Computed values

- PbSb2O6-type SrSb2O6 (P-31m): PBEsol rise of pressure for each kelvin at fixed volume and 300 K by PBEsol 1.51 MPa/K